Computed values

Task: estimate the r2SCAN+D3(BJ) result for ScSeF (C2/m) (+1.5% biaxial strain in the (001) plane).
Answer: volume 18 Å³/atom

Task: estimate the MACE-MPA-0 (machine-learned potential) result for Bi2 Ca1 O6 (P-31m).
Answer: bulk modulus K 80 GPa

Task: estimate the GGA-PBEsol result for O4 Sc1 W1 (Cmmm).
Answer: lattice parameter a 6.653 Å, unit-cell parameter b 6.947 Å, cell length c 2.984 Å, ρ 7.049 g/cc and mean nearest-neighbour (NN) spacing 1.969 Å

Task: estimate the HISS+SOC result for C2 Cs1 Cu1 (P4/mmm).
Answer: bulk modulus K 28 GPa

Task: estimate the r²SCAN result for Cd2 Ge1 Si1 Sr2 (P4mm) (remark: without LO-TO splitting).
Answer: highest phonon wavenumber at q = 0 (without LO–TO splitting) 223 cm^-1

Task: estimate the PET-MAD-S 1.6 (machine-learned potential) result for AlB3As4 (R3m) (at 10 GPa).
Answer: lowest q = 0 optical phonon frequency ν_opt (minus sign if imaginary) 66.10 cm^-1

Q: What does HSE06+D3 give for PbCl4 (I-42m)?
A: The lowest q = 0 optical phonon frequency ν_opt (minus sign if imaginary) is 48.49 cm^-1.

Task: estimate the HSE result for Au1 Ca1 F5 (P-1) (ε_biax = +0.5% in the (001) plane).
Answer: computed lowest direct band-gap energy E_dir 4.594 eV

Q: What does r²SCAN give for Rb2 Sb1 Te4 Y1 (P2/m) (in the unit cell of K2YSbTe4)?
A: The mean nearest-neighbour (NN) spacing is 3.198 Å and the average of the 6 shortest interatomic distances from the Rb site is 3.557 Å.

Task: estimate the MEAM (force field) result for Co3 Mn4 Ni1 (P4/mmm).
Answer: volume 11 Å³/atom

Q: What does r²SCAN give for Sc3Ru2Pt (P4/mmm)?
A: The intrinsic resistivity at 300 K is 7 micro-ohm cm.

Q: What does r²SCAN give for VCr2 (I4/mmm)?
A: The near-Fermi-level density of states (DOS, window half-width ≈ 0.2 eV) is 0.488 states/eV per atom and the Fermi-surface average of v_F is 5.507 10⁵ m/s.

Q: What does BEEF-vdW give for TiWSi4 (F222)?
A: The volume is 14 Å³/atom.

Q: What does r²SCAN give for As2 Ta1 (P6222) (P = 10 GPa)?
A: The near-Fermi-level density of states (DOS, window half-width ≈ 0.2 eV) is 0.466 states/eV per atom.

Task: estimate the PET-OMat-S (machine-learned potential) result for In3 P2 Sb1 (I-4m2).
Answer: bulk modulus K 48 GPa

Q: What does HSEsol give for N1 Zr2 (I41/amd) (ε_biax = +3% in the (001) plane)?
A: The computed E_gap is 0.0 eV.

Task: estimate the GGA-PBEsol result for Cd1 Mg3 Te4 (Pmm2).
Answer: ΔH_f -0.7 eV atom⁻¹

Q: What does r2SCAN+D3(BJ) give for Hf1 S6 Sn1 Zr1 (Cm) (ε_biax = +2% in the (001) plane)?
A: The lowest q = 0 optical phonon frequency ν_opt (minus sign if imaginary) is 50.97 cm^-1.

Q: What does GGA-PBEsol give for Al1 Au1 Se2 (I-42d)?
A: The volume is 24 Å³/atom.

Task: estimate the optB88-vdW result for Ga1 Nb5 (P2/m) (under uniaxial strain of +1.5% in the [100] direction).
Answer: near-Fermi-level density of states (DOS, window half-width ≈ 0.2 eV) 0.865 states/eV per atom, elastic strain energy 1.308 meV atom⁻¹ and longitudinal stress in uniaxial tension (+) or compression (−) 1.821 GPa

Q: What does SevenNet-l3i5 (machine-learned potential) give for TaCr2 (Fd-3m) (remark: without LO-TO splitting)?
A: The highest phonon wavenumber at q = 0 (without LO–TO splitting) is 372 cm^-1.

Q: What does GGA-PBEsol give for MgBeSi2P4 (I-4) (remark: doubtful)?
A: The static dielectric constant κ is 11.

Task: estimate the rSCAN result for Au1 Pd2 Zn3 (P4/mmm) (remark: doubtful: it relaxed to a cell whose proportions differ from the given one's by over 8%).
Answer: near-Fermi-level density of states (DOS, window half-width ≈ 0.2 eV) 0.302 states/eV per atom

Task: estimate the PBEsol0 result for Al1 As2 B1 (R3m) ((0001)-plane biaxial strain: +2%, cell clamped out of plane).
Answer: computed E_gap 1.7 eV